Computed values

Within HSE06, C interstitial near the nitrided SiO<sub>2</sub>/4H-SiC interface on the polar faces (0.6 Å into the amorphous SiO2 from interface 2, the C face, (000-1), of 4H-SiC against nitrided SiO2, bonded to 2 C at charge +2, bonded to 1 C + 3 Si at charge -2) (remark: one site in one model; the defect moves or rebonds away from this site; this method missed its lab check) is found to have an isotropic C-13 hyperfine coupling of the atom with the most spin (charge state +1) of 105.5 MHz.
Within HSE06, carbon in place of oxygen plus added hydrogen close to where amorphous Al<sub>2</sub>O<sub>3</sub> meets the (001) surface of bixbyite-phase In<sub>2</sub>O<sub>3</sub> (in bixbyite In<sub>2</sub>O<sub>3</sub>, 6.2 Å from interface 1) (remark: one site in one model; this method missed its lab check) is found to have an isotropic C-13 hyperfine coupling of the atom with the most spin (charge state +4) of 83.6 MHz.